compound; space group; case; functional; remark; K0 [GPa]
ordered MgGeSb1.5P0.5; C2; -; MACE-MPA-0 (machine-learned potential); -; 45
HfTaNbN3; P3m1; -; PET-OMat-S (machine-learned potential); -; 289
Li4HF3; Pm-3m; -; DFT-LDA; -; 75
ordered Al0.5In0.5S; R3m; -; DFT-LDA; -; 65
antiperovskite Sc3TlC; -; -; DFT (r2SCAN); -; 104
Co2PdPtFe8; C2/m; -; EAM (force field); -; 193
MoPO4; Cmcm; pressurized to 15 GPa; MACE-MPA-0 (machine-learned potential); not the ground state; 173
TiRu2Ga; Fm-3m; in the TiCo2Ga lattice; DFT (PBEsol); -; 428
TiCo3Pt5; Imm2; -; EAM (force field); -; 251
ordered Mg0.25Hg0.75S0.5Se0.5; R3m; in the MgCd3S2Se2 lattice; SevenNet-l3i5 (machine-learned potential); -; 50
Sr2MgCl6; C2/m; -; rev-vdW-DF2; -; 29
PdSn3P4; I-42m; -; SevenNet-l3i5 (machine-learned potential); -; 59